Calculated properties

PBEsol gives intermetallic Ti3VMo4Pd4 (P-1, No. 2) a volume of 14.9 Å³/atom.